We ran DFT-PBEsol on the (100) face of CoCu [#129] (3.6 Å film) and found that its work function is 4.87 eV.
When the (311) face of ScRh3 [#221] (4.7 Å film) is calculated with hybrid DFT (HSE06), the work function is 4.43 eV.
We ran DFT-PBEsol on the (100) face of BaAu2InBi [#119] (4.7 Å film) and found that its work function is 3.54 eV.
We ran DFT-PBEsol on a neutral S-site vacancy (next to 1 Hf and 2 V) in a sheet of HfVS2Se2 (36-atom cell) (remark: doubtful) and found that its work function is 5.37 eV.